Compound & Symmetry & Theory & Result \\
\hline
ordered Sr$_{0.5}$Ca$_{0.5}$O & R$\bar{3}$m, No. 166 & r²SCAN & electron mass (in the ab plane) 0.54 m_e; electron mass (along c) 0.56 m_e \\
Cs$_{2}$MnVS$_{4}$ & Fddd, No. 70 & r2SCAN+rVV10 & electron mass (along a) 0.99 m_e; electron mass (along b) 7.9 m_e; electron mass (along c) 26 m_e \\